Simulation summary

| Crystal | Symmetry | Method | Bulk modulus B$_0$ [GPa] |
|---|---|---|---|
| Au1 Hf1 Lu2 | P4/mmm | PET-OMat-S (machine-learned potential) | 78 |
| SrAgGa | Imm2 | PET-OMAD-S (machine-learned potential) | 47 |
| ordered CuGa$_{0.5}$Al$_{1.5}$ | P-4m2 | hybrid DFT (HSE06) | 95 |
| Al1 Sc1 Y1 Zn1 | F-43m | SevenNet-0 (machine-learned potential) | 68 |